Simulation summary

## TiWS<sub>3</sub>Se (space group P3m1)
r2SCAN+D3(BJ) results
remark: without LO-TO splitting
maximum zone-center phonon frequency (no LO-TO splitting): 417 cm⁻¹

## Li<sub>3</sub>TaO<sub>4</sub> (space group C2/m), under biaxial strain of -1% in the (001) plane
HSE06+BSE results
binding energy of the first direct exciton: 1.012 eV
index of refraction at 589 nm (excitons included): 2.076

## Ca<sub>2</sub>BiIO<sub>6</sub> (space group R3)
r²SCAN results
remark: without LO-TO splitting
maximum zone-center phonon frequency (no LO-TO splitting): 655 cm⁻¹

## Ba<sub>2</sub>AgMg (space group Amm2)
r²SCAN results
wavenumber of the lowest-lying optical phonon at the Brillouin zone centre (negative if imaginary): 47.94 cm⁻¹

## Ba<sub>3</sub>Sb<sub>2</sub>O<sub>8</sub> (space group R-3m), under biaxial strain of +1.2% in the (0001) plane
PET-OMat-S (machine-learned potential) results
wavenumber of the lowest-lying optical phonon at the Brillouin zone centre (negative if imaginary): -73.43 cm⁻¹

## K3H2F (space group Immm)
SevenNet-l3i5 (machine-learned potential) results
atomic volume: 21.7 Å3/atom

## BeCu2Br3Cl (space group Cm)
HSE06 results
remark: doubtful: it includes the strain energy of another functional's geometry
excess enthalpy over a mechanical mixture of I-42m BeCu<sub>2</sub>Cl<sub>4</sub> and I-42m BeCu<sub>2</sub>Br<sub>4</sub>: 2.241 meV/atom

## Y<sub>3</sub>AgGa<sub>2</sub> (space group P4/mmm), lattice parameters set to Sc<sub>3</sub>AgGa<sub>2</sub> values
PBEsol results
density of electronic states g(E) within roughly 0.2 eV on either side of the Fermi level: 0.662 states/eV per atom

## YInBr6 (space group C2)
LDA (VWN) results
calculated band gap E<sub>g</sub>: 2.46 eV

## Au<sub>2</sub>SnSb (space group R-3m)
r²SCAN results
atomic volume: 23.1 Å3/atom

## BaCdO2 (space group P3121)
BEEF-vdW results
wavenumber of the lowest-lying optical phonon at the Brillouin zone centre (negative if imaginary): 27.13 cm⁻¹

## RuAsTe (space group P2<sub>1</sub>/c), [100]–[010] shear strain: +3.6%
MACE-MPA-0 (machine-learned potential) results
wavenumber of the lowest-lying optical phonon at the Brillouin zone centre (negative if imaginary): 88.05 cm⁻¹

## RbInPH (space group P6<sub>3</sub>mc)
r²SCAN results
formation energy per atom: -0.42 eV atom⁻¹

## NbAgCu<sub>4</sub> (space group F-43m)
PET-OMAD-S (machine-learned potential) results
bulk modulus B<sub>0</sub>: 157 GPa

## Sr<sub>3</sub>Sc<sub>2</sub>O<sub>5</sub>Se (space group P4/mmm)
PBEsol results
direction-averaged optical dielectric constant: 4.851
directionally averaged long-wavelength refractive index: 2.203

## HfW2C3 (space group P-3m1), on the lattice of HfNb2C3
HISS+SOC results
density of electronic states g(E) within roughly 0.2 eV on either side of the Fermi level: 0.408 states/eV per atom

## AlB<sub>3</sub>N<sub>2</sub>As<sub>2</sub> (space group Cmm2)
HSE06 results
calculated band gap E<sub>g</sub>: 0.00 eV

## Pt<sub>3</sub>Pd (space group I4/mmm), under biaxial strain of -1.5% in the (001) plane
HSE06 results
density of electronic states g(E) within roughly 0.2 eV on either side of the Fermi level: 1.236 states/eV per atom
mean carrier speed at the Fermi energy: 4.118 10⁵ m/s
E<sub>strain</sub>: 2.173 meV/atom
mean biaxial stress (tension positive): -2.857 GPa

## BaPt (space group P6<sub>3</sub>/mmc)
MACE-MPA-0 (machine-learned potential) results
wavenumber of the lowest-lying optical phonon at the Brillouin zone centre (negative if imaginary): 41.89 cm⁻¹

## Mg<sub>4</sub>RhCu (space group P4/mmm)
WC results
density of electronic states g(E) within roughly 0.2 eV on either side of the Fermi level: 0.289 states/eV per atom

## GeSi<sub>3</sub> (space group P3m1), under biaxial strain of -2.4% in the (0001) plane
LAK results
atomic volume: 20.4 Å3/atom

## Sn3Ge4C (space group P3m1)
rev-vdW-DF2 results
density of electronic states g(E) within roughly 0.2 eV on either side of the Fermi level: 0.110 states/eV per atom

## Cs<sub>2</sub>MoOF<sub>5</sub> (space group I4mm), ε<sub>biax</sub> = -3.6% in the (001) plane, all other strains zero
mBJ results
highest spin magnetic moment among all atomic sites: 0.934 μB

## Mg<sub>3</sub>CdTeS<sub>3</sub> (space group R3m), uniaxial strain ∥ [11-20]: +1%
LDA results
calculated band gap E<sub>g</sub>: 1.42 eV

## Zr<sub>3</sub>PdZn<sub>2</sub> (space group P4mm)
PBEsol results
wavenumber of the lowest-lying optical phonon at the Brillouin zone centre (negative if imaginary): 91.33 cm⁻¹
ρ<sub>ab</sub> (phonon-limited, 300 K): 55.56 uOhm cm
c-axis resistivity due to electron-phonon scattering at 300 K: 107.1 uOhm cm
λ<sub>e</sub>-ph: 0.552
electron mean free path λ (300 K): 3.240 nm

## Sc<sub>3</sub>In<sub>3</sub>YN<sub>7</sub> (space group R3m)
PBEsol results
formation energy per atom: -1.04 eV atom⁻¹

## AsSeCl (space group P3m1)
HSE06+D3(BJ) results
calculated band gap E<sub>g</sub>: 1.65 eV

## Mg<sub>2</sub>SeTe (space group R-3m), at p = 1 GPa
B3PW91 results
calculated E<sub>g</sub> (direct): 2.571 eV

## LaCu<sub>2</sub>Ga<sub>3</sub> (space group P6/mmm), ε<sub>biax</sub> = +1.6% in the (10-10) plane, all other strains zero
PBEsol results
remark: without LO-TO splitting
maximum zone-center phonon frequency (no LO-TO splitting): 239 cm⁻¹

## V2Pd (space group P4/nmm)
LDA results
density of electronic states g(E) within roughly 0.2 eV on either side of the Fermi level: 0.918 states/eV per atom

## SbNTe (space group P2<sub>1</sub>/c), under biaxial strain of +1% in the (001) plane
HSE06+D3(BJ) results
remark: without LO-TO splitting
maximum zone-center phonon frequency (no LO-TO splitting): 2462 cm⁻¹

## Zn<sub>6</sub>S<sub>2</sub>TeSe<sub>3</sub> (space group P1), +1.5% axial strain along [001] at fixed cross-section
HSE06 results
calculated band gap E<sub>g</sub>: 2.37 eV